Simulation summary

Cl_Se in AgAuTeSe3 (P21/m) (2e (0.4, 0.25, 0.35), under optimal growth conditions for forming this defect) was studied in r²SCAN+rVV10 with HSE06 band edges (remark: further charges may be stable), where its formation energy with Fermi level in mid gap equals 1.17 eV.
Li_Zn in AgZnGaS3 (Cm) (in the growth limit that most favours this defect) was studied in r²SCAN with HSE06 band edges (remark: further charges may be stable), where its formation energy with Fermi level in mid gap equals -0.11 eV.
Cu_i in monoclinic copper germanium sulfide (in the growth limit that most favours this defect) was studied in r²SCAN with HSE06 band edges (remark: further charges may be stable), where its formation energy with Fermi level in mid gap equals 1.62 eV.
Within r²SCAN with HSE06 band edges, F_O in LiNbO3-type zinc metastannate (in the growth limit that most favours this defect) is found to have a formation energy with Fermi level in mid gap of -1.05 eV.